1. silicon carbide (F-43m), Mg_Si at the perfect screw dislocation, Burgers vector 1/2⟨110⟩, line along ⟨110⟩, core structure: glide set, reconstructed with a double period, one defect per 12.3 Å of line: HSE06 on r2SCAN geometries (remark: the same calculation in r2SCAN missed its lab check in Si) defect–dislocation binding energy at EF = EV + 0.49 eV, positive for attraction 2.31 eV, defect–dislocation binding energy at EF = EV + 2.23 eV, positive for attraction 1.27 eV
2. silicon (Fd-3m), H_i at the Frank partial (vacancy type), Burgers vector 1/3⟨111⟩, line along ⟨110⟩, fault plane (111), core structure: 5/7 ring, with every atom fourfold, one defect per 15.4 Å of line: dielectric-dependent r2SCAN hybrid on r2SCAN geometries (remark: the same calculation in r2SCAN missed its lab check) binding energy to the dislocation (positive = attractive) for a mid-gap Fermi level, charge state 0 at the core and +1 in the bulk 0.84 eV
3. GaN (P63mc), Li on Ga's site at the threading screw (c-type) dislocation, Burgers vector [0001], line along [0001], lowest core structure found, one defect per 10.4 Å of line: HSE06 on r2SCAN geometries (remark: the same calculation in r2SCAN missed its lab check in Si) defect–dislocation binding energy at EF = EV + 1.36 eV, positive for attraction 4.45 eV, defect–dislocation binding energy at EF = EV + 3.07 eV, positive for attraction 1.51 eV
4. AlN (P63mc), Sc on Al's site at the threading screw (c-type) dislocation, Burgers vector [0001], line along [0001], lowest core structure found, one defect per 10.0 Å of line: DFT (r2SCAN) (remark: this method missed its lab check in Si) defect–dislocation binding energy at EF = EV + 1.18 eV, positive for attraction 2.50 eV, defect–dislocation binding energy at EF = EV + 3.33 eV, positive for attraction 2.83 eV
5. gallium antimonide (F-43m), Sb-site O at the 90° Ga-core Shockley partial, Burgers vector 1/6⟨112⟩, line along ⟨110⟩, glide plane (111), core structure: glide set, with the double-period reconstruction, one defect per 17.3 Å of line: DFT (r2SCAN) (remark: this method missed its lab check in Si) binding energy to the dislocation in charge state 0 (positive = attractive) 1.15 eV
6. aluminum antimonide (F-43m), Zn substituting for Al at the Al core of a 30° Shockley partial, Burgers vector 1/6⟨112⟩, line along ⟨110⟩, glide plane (111), core structure: glide set, with its core atoms paired along the line, one defect per 17.5 Å of line: HSE06 on r2SCAN geometries (remark: the same calculation in r2SCAN missed its lab check in Si; includes the potential of a charged line, which depends on the cell) defect–dislocation binding energy at EF = EV + 0.28 eV, positive for attraction 1.03 eV, defect–dislocation binding energy at EF = EV + 1.35 eV, positive for attraction -0.02 eV
7. GaAs (F-43m), interstitial H at the perfect screw dislocation, Burgers vector 1/2⟨110⟩, line along ⟨110⟩, core structure: glide set, reconstructed with a double period, one defect per 16.0 Å of line: HSE06 on r2SCAN geometries (remark: the same calculation in r2SCAN missed its lab check in Si) binding energy to the dislocation in charge state +1 (positive = attractive) 1.39 eV, binding energy to the dislocation in charge state -1 (positive = attractive) 1.55 eV
8. indium phosphide (F-43m), H interstitial at the P-core 30° Shockley partial dislocation, Burgers vector 1/6⟨112⟩, line along ⟨110⟩, glide plane (111), core structure: glide set, with its core atoms paired along the line, one defect per 16.7 Å of line: HSE06 on r2SCAN geometries (remark: the same calculation in r2SCAN missed its lab check in Si; includes the potential of a charged line, which depends on the cell) binding energy to the dislocation (positive = attractive) for a mid-gap Fermi level, charge state -1 at the core and +1 in the bulk 0.68 eV, binding energy to the dislocation in charge state +1 (positive = attractive) 0.28 eV, binding energy to the dislocation in charge state -1 (positive = attractive) 1.98 eV
9. niobium (Im-3m), aluminum replacing niobium at the pure screw (1/2)⟨111⟩ dislocation, slip vector 1/2⟨111⟩, line sense along ⟨111⟩, one defect per 8.5 Å of dislocation length: r2SCAN on PBEsol geometries (remark: this method missed its lab check in other metals) segregation energy to the dislocation, sign chosen so that positive means attraction 0.05 eV
10. gallium phosphide (F-43m), interstitial Ni at the core of the pure-edge Lomer dislocation with P core atoms, Burgers vector 1/2⟨110⟩, line along ⟨110⟩, glide plane (001), core structure: 5/7 ring, one defect per 15.4 Å of line: HSE06 on r2SCAN geometries (remark: the same calculation in r2SCAN missed its lab check in Si; the crystal between the cell's cores is strongly sheared) defect–dislocation binding energy at EF = EV + 0.37 eV, positive for attraction 0.22 eV, defect–dislocation binding energy at EF = EV + 1.59 eV, positive for attraction 1.01 eV
11. tantalum (Im-3m), N occupying an interstitial site at a ⟨100⟩ dislocation of edge character, ⟨100⟩(011) slip system, dislocation line along ⟨011⟩, one defect every 9.3 Å along the dislocation: DFT-PBEsol (remark: the same calculation in r2SCAN missed its lab check) segregation energy to the dislocation, sign chosen so that positive means attraction 0.62 eV
12. platinum (Fm-3m), substitutional Zn (Pt site) at the 1/2⟨110⟩ dislocation of edge character, dislocation with b = 1/2⟨110⟩ lying along ⟨112⟩ in the (111) slip plane, defect–image distance 9.6 Å along the line: RPBE on PBEsol geometries (remark: the same calculation in r2SCAN missed its lab check in other metals) segregation energy to the dislocation, sign chosen so that positive means attraction 0.06 eV
13. aluminum arsenide (F-43m), V_Al defect at the 30° Shockley partial with Al core, Burgers vector 1/6⟨112⟩, line along ⟨110⟩, glide plane (111), core structure: glide set, with its core atoms paired along the line, one defect per 16.1 Å of line: DFT (r2SCAN) (remark: this method missed its lab check in Si; the core shifts or is rebuilt, so it depends on the defects' spacing; includes the potential of a charged line, which depends on the cell) binding energy to the dislocation (positive = attractive) for a mid-gap Fermi level, charge state +1 at the core and -2 in the bulk 2.66 eV, binding energy to the dislocation in charge state +1 (positive = attractive) 3.62 eV, binding energy to the dislocation in charge state -1 (positive = attractive) 2.32 eV
14. cadmium telluride (F-43m), N substituting for Te at the Te core of a 30° Shockley partial, Burgers vector 1/6⟨112⟩, line direction ⟨110⟩, glide plane (111), lowest-energy core found, one defect per 18.5 Å of line: dielectric-dependent r2SCAN hybrid on r2SCAN geometries (remark: the same calculation in r2SCAN missed its lab check in Si; includes the potential of a charged line, which depends on the cell) E_bind to the dislocation, positive when bound, EF at 57% of Eg from the valence band maximum, q_core = +1 and q_bulk = -1 0.25 eV
15. germanium (Fd-3m), Hf substituting for Ge at the Lomer dislocation, Burgers vector 1/2⟨110⟩, line along ⟨110⟩, glide plane (001), core structure: 5/7 ring, one defect per 16.1 Å of line: dielectric-dependent r2SCAN hybrid on r2SCAN geometries (remark: the same calculation in r2SCAN missed its lab check in Si; may be much too strong, as the cell's other dislocations add to the shear; an electronic state is unsure; the crystal between the cell's cores is strongly sheared) binding energy to the dislocation in charge state 0 (positive = attractive) 1.24 eV
16. carbon (Fd-3m), H interstitial at the 30° Shockley partial dislocation, Burgers vector 1/6⟨112⟩, line along ⟨110⟩, glide plane (111), core structure: glide set, with its core atoms paired along the line, one defect per 10.1 Å of line: DFT (r2SCAN) (remark: this method missed its lab check in Si; the core shifts or is rebuilt, so it depends on the defects' spacing) binding energy to the dislocation in charge state 0 (positive = attractive) 3.13 eV, binding energy to the dislocation in charge state +1 (positive = attractive) 2.54 eV, binding energy to the dislocation in charge state -1 (positive = attractive) 3.86 eV